Computed values

DFT (LDA) run on cubic zinc metasilicate (ZnSiO3) in Pm-3m, no. 221 (remark: without LO-TO splitting) finished: maximum zone-center phonon frequency (no LO-TO splitting) = 876 cm⁻¹
r2SCAN+D3(BJ) run on trigonal HfPt3S8 in P-3m1, no. 164, (0001) biaxial strain, ε = -1.5% (remark: without LO-TO splitting) finished: maximum zone-center phonon frequency (no LO-TO splitting) = 352 cm⁻¹
MACE-MPA-0 (machine-learned potential) run on monoclinic TiMo2NbC2 in Pm, no. 6 (remark: without LO-TO splitting) finished: maximum zone-center phonon frequency (no LO-TO splitting) = 566 cm⁻¹
MACE-MPA-0 (machine-learned potential) run on Pd3InCu2 in P-3m1 (remark: without LO-TO splitting) finished: maximum zone-center phonon frequency (no LO-TO splitting) = 221 cm⁻¹
SevenNet-0 (machine-learned potential) run on TaCu2 in I4/mmm (remark: doubtful: it relaxed to a cell whose proportions differ from the given one's by over 8%; without LO-TO splitting) finished: maximum zone-center phonon frequency (no LO-TO splitting) = 187 cm⁻¹
PET-OMAD-S (machine-learned potential) run on Ca3Sn2PbTe6 in C2/m, +1% biaxial strain in the (001) plane (remark: without LO-TO splitting) finished: maximum zone-center phonon frequency (no LO-TO splitting) = 163 cm⁻¹
DFT-PBEsol run on NaIn2GaBr4 in P2/m (remark: without LO-TO splitting) finished: maximum zone-center phonon frequency (no LO-TO splitting) = 137 cm⁻¹
r2SCAN+D3(BJ)-ATM run on hexagonal CaSiTeO6 in P-6c2, no. 188, under uniaxial strain of +4.5% in the [0001] direction (remark: without LO-TO splitting) finished: maximum zone-center phonon frequency (no LO-TO splitting) = 827 cm⁻¹